DFT results

CHGNet 0.3.0 (machine-learned potential) gives ZrTe [P-6m2] (remark: doubtful: it relaxed to a cell whose proportions differ from the given one's by over 8%) a lowest optical phonon frequency at Γ (imaginary shown as negative) of 117.4 cm-1. MACE-MPA-0 (machine-learned potential) predicts that PdCu2 [C2/m] (+2.4% uniaxial strain along [100]) has a lowest optical phonon frequency at Γ (imaginary shown as negative) of 99.23 cm-1.